With rVV10, we obtain for Mo₃Re₂S₇Te₃ (space group Cm) a density of states within about 0.4 eV of the Fermi level of 0.227 states/eV per atom.